- Ni5Ge, slab model of the (100) surface, thickness: approx. 11 Å: HSE (remark: doubtful) electron work function 3.80 eV